Computed values

* Co5Ag3 in Imm2, (100) surface, 5.3 Å film: GGA-PBEsol DOS within ~0.2 eV of EF 1.124 states/eV per atom, near-EF spin polarization -75.01 %, maximum atom-resolved spin moment 1.879 μ_B